{"formula": "Ga3ScAl2N6(10-10) surface", "sg": "P31m", "case": "14.5-Å-thick slab", "xc": "GGA-PBE", "ionization potential (IP) [eV]": 5.86}
{"formula": "CdZnCl4", "sg": "C2/m", "case": "sheet, 1 layer", "xc": "HSE06@PBE", "ionization potential (IP) [eV]": 8.80}
{"formula": "Si3C2Ge", "sg": "Imm2", "case": "(100) surface, 6.5 Å film", "xc": "LDA", "ionization potential (IP) [eV]": 5.18}
{"formula": "MgCdTe2(11-20) surface", "sg": "R3m", "case": "4.6-Å-thick slab", "xc": "PBE+D4", "ionization potential (IP) [eV]": 5.62}